{"compound": "the gas-phase ion-pair formation e⁻ + CH2CN → CHCN⁺ + H⁻ + e⁻", "system": "parent molecule: cyanomethyl radical", "method": "PBE0-D3(BJ)//ωB97X-D3(BJ)", "remark": "not checked against measurements", "thermochemical threshold Eth(0 K) [eV]": 14.45}
{"compound": "gas-phase dissociative electron attachment e⁻ + GaMe2(SMe) → GaMe(SMe) + CH3⁻", "method": "CCSD(T)//ωB97X-D3(BJ)", "remark": "not checked against measurements", "thermochemical threshold Eth(0 K) [eV]": 3.17}
{"compound": "gas-phase dissociative electron attachment e⁻ + W(CO)5(CNMe) → W(CO)5 + CNMe⁻ (as loosely held pieces)", "system": "CNMe: methyl isocyanide", "method": "ωB97M-V//ωB97X-D3(BJ)", "remark": "not checked against measurements", "thermochemical threshold Eth(0 K) [eV]": 2.34}
{"compound": "gas-phase dissociative electron attachment e⁻ + HNMe2 → NMe2⁻ + H", "system": "parent molecule: dimethylamine", "method": "r2SCAN-D4//ωB97X-D3(BJ)", "remark": "not checked against measurements", "thermochemical threshold Eth(0 K) [eV]": 3.29}
{"compound": "the gas-phase dissociative ionization e⁻ + GeH2(NCMe) → GeH(NCMe)⁺ + H + 2 e⁻", "system": "NCMe: acetonitrile", "method": "CCSD(T)//ωB97X-D3(BJ)", "remark": "not checked against measurements", "thermochemical threshold Eth(0 K) [eV]": 9.08}
{"compound": "electron-impact cracking of FeH2(CO) gas to FeH(CO)⁺ + H + 2e⁻", "method": "CCSD(T)//ωB97X-D3(BJ)", "remark": "not checked against measurements; a ground state's spin is unsure", "thermochemical threshold Eth(0 K) [eV]": 9.65}
{"compound": "the gas-phase dissociative ionization e⁻ + AlH2I → AlH2⁺ + I + 2 e⁻", "method": "ωB97M-V//ωB97X-D3(BJ)", "remark": "not checked against measurements", "thermochemical threshold Eth(0 K) [eV]": 10.58}
{"compound": "gas-phase dissociative ionization e⁻ + Zr(OMe)2 → Zr(OMe)⁺ + OCH3 + 2 e⁻", "method": "ωB97M-V//ωB97X-D3(BJ)", "remark": "not checked against measurements; a ground state's spin is unsure; spin-contaminated", "thermochemical threshold Eth(0 K) [eV]": 10.86}